r2SCAN predicts that Zr-decorated (21-31) twin boundary in hcp Ru (replacing Ru at the most open boundary site, coverage of one solute atom per 0.93 nm²) (remark: this method missed its lab check) has an impurity segregation energy with respect to the substitutional position in bulk Ru (negative = attractive) of -1.29 eV.